{"formula": "Cu1 F6 Pt1", "sg": "R3̄, rhombohedral", "case": "-1% [0001] uniaxial strain", "xc": "PBEsol", "remark": "without LO-TO splitting", "highest Γ-point phonon frequency [cm^-1]": 559}
{"formula": "Ge1 Ta1 Ti1", "sg": "I4/mmm, tetragonal", "xc": "HSE12s", "remark": "without LO-TO splitting", "highest Γ-point phonon frequency [cm^-1]": 416}